Computed values

- cubic TiLaO3 (Pm-3m, no. 221), under an applied pressure of 16 GPa: HSE density of states within about 0.2 eV of the Fermi level 0.221 states/eV per atom
- La3MgN (Pmmm, no. 47): HSE density of states within about 0.2 eV of the Fermi level 0.800 states/eV per atom, shear modulus (Hill average) 25.17 GPa, Young's modulus (Hill average) 62.90 GPa, Poisson's ratio (Hill average) 0.249, longitudinal speed of sound in a polycrystal 3.765 km/s, transverse speed of sound in a polycrystal 2.175 km/s